Calculated properties

## NiAgCu2 (I4/mmm)
EAM (force field) results
B0: 113 GPa

## UReB4 (Cmmm), (010) surface, 9.3 Å film
PBEsol results
density of states within about 0.2 eV of the Fermi energy: 0.727 states/eV per atom

## Ba2SnTe3 (P-3m1), (11-20)-oriented surface, 9.5 Å film
HSE06 results
avg. NN distance rNN: 3.168 Å
z_max − z_min of the slab's atomic positions: 7.379 Å
shortest interatomic distance d_min: 2.937 Å

## Hf2Ni4ZnAl (P-3m1)
PBEsol results
formation energy from the elements: -0.55 eV/atom